HSE gives strontium yttrium telluride (SrY2Te4) (Cmcm, orthorhombic) a theoretical energy band gap of 1.06 eV. r²SCAN gives the Mg-Ga compound MgGa7 (Fm-3m, cubic) an interband imaginary permittivity ε″ at 3 eV of 5.2 and an interband imaginary permittivity ε″ at 5 eV of 1.3. r²SCAN+rVV10 predicts that Ga4HCl6 (Pmn2_1, orthorhombic) has an energy separation ΔE to the next valence band of 0.00 eV. HSE predicts that C13H12Cl2N2OZn (P-1, triclinic) has a theoretical direct gap Eg^dir of 2.93 eV and a theoretical Eg (with SOC) of 2.90 eV. r²SCAN+rVV10 gives GeO2N (P2/m, monoclinic) an average volume per atom of 12.9 Å³/atom. r²SCAN gives the Sc-Pt-Al compound Sc3Pt4Al (P4/mmm, tetragonal) a ρλ along the worst axis of 16.4 ×10⁻¹⁶ Ω m². r²SCAN+rVV10 predicts that MgAsS3 (C2/m, monoclinic) has an average electron effective mass of 0.66 mₑ. r²SCAN gives nickel iron sulfide (Ni4FeS4) (I-42m, tetragonal) a magnetisation μ0M of 0.008 T and a spin polarization at the Fermi level of 68 %.